Computed values

crystal & case & functional & remark & result \\
\hline
fcc Au Σ7 (321)[-111] symmetrical tilt boundary containing Tl & solute coverage of one atom per 0.95 nm² & GGA-PBEsol & only its sign in r2SCAN was checked against measurements & Δ(2γ_int) per solute atom in the Rice-Wang model, solute in the as-cleaved position (negative = embrittling) -0.73 eV \\
FSG (SiOF) with 7 at.% F (modeled as Si36F8O68) & one HCl molecule, one amorphous cell, at the diffusion path's bottleneck, nearest atom 2.53 Å from its center in the gas-free matrix, minimum penetrant–matrix distance H–F 1.75 Å & PBE0-D3(BJ) on r2SCAN+rVV10 geometries & not checked against measurements; the glass is a bond-switching model & energy barrier for permeation from the gas phase to the highest saddle point on the most favourable path through the glass 0.26 eV; energy barrier for diffusion along the easiest path through the glass (highest point minus lowest-energy site) 0.61 eV \\
amorphous In-Zn-O with In:Zn = 5:1 & O atom (bonded to 4 In; 3.06 Å from the defect) at interstitial H (charge -1; as a hydroxyl; nearest metals In at 2.7 Å, In at 2.8 Å, In at 2.8 Å, In at 2.8 Å and In at 2.9 Å) & HSE06 on r2SCAN geometries & such values missed their lab check; a learned potential made the glass; metals trap two of the electrons, and in HSE06 such forms are almost never as stable as charge +1; includes a lasting rearrangement of the glass & ¹⁷O quadrupole coupling constant (C_Q) -1.23 MHz \\
Al vacancy on the Al/Li-terminated (110) surface of L1_2 Al3Li & lowest-energy displacement pattern found for the top atoms in the termination's own unit cell & RPBE & the same calculation in r2SCAN missed its lab check on pure metals' adatoms; this form of the face wouldn't be stable in equilibrium & activation energy for migration along [001] 0.79 eV \\
(110)-oriented rutile TiO2 with a bare surface & etch step *TiBr + HBr(g) → *TiBr-Br + H (on 1 O) (HBr splitting its H-Br bond; once the site has reacted with 1 HBr), 1.15 nm² surface cell & r2SCAN+rVV10 & sensitive to the slab's thickness; the saddle covers only a later part of the step & zero-point correction to the activation barrier from the adsorbed state -0.03 eV; zero-point correction to the apparent activation barrier, measured from the separated reactants 0.03 eV \\
Ru(0001) with a quarter monolayer of atomic oxygen adsorbed at hcp hollows in a (2×2) arrangement & Al atom (bonded to 2 C, and to O and Ru of the surface) of intact adsorbed AlMe3, surface coverage 0.99 nm⁻² & r2SCAN ΔSCF on r2SCAN+rVV10 geometries & not checked against measurements; partly dissociated, with a bond stretched by over 18%; at best metastable, as a reacted form is lower & core-level Al 2p3/2 binding-energy shift (relative to Al bonded to 3 C in gaseous AlMe3, after adding the adsorbate-free surface's work function) -0.72 eV; initial-state part of the Al 2p3/2 shift (relative to Al bonded to 3 C in gaseous AlMe3, after adding the adsorbate-free surface's work function) 2.05 eV; final-state (screening) part of the Al 2p3/2 shift (relative to Al bonded to 3 C in gaseous AlMe3, after adding the adsorbate-free surface's work function) -2.77 eV \\
P21/c-HfO2 & lattice-matched to the polar phase's (001) plane under +2% biaxial strain, in its own preferred orientation by energy & DFT-LDA & not checked against measurements & theoretical band gap Eg 3.9 eV \\
S segregated at the fcc Cu Σ5 (310)[001] symmetric tilt GB & taking the place of copper atoms, 1.24 solute atoms per square nanometre & r2SCAN + Landauer transport & this method missed its lab check on pure metals' clean boundaries & additional specific resistance due to the solute 0.146 fΩ m²; specific resistance 0.299 fΩ m²; mean reflection coefficient for electrons 25.5 %; Landauer conductance per unit cross-sectional area 0.8526 ×10¹⁵ S/m² \\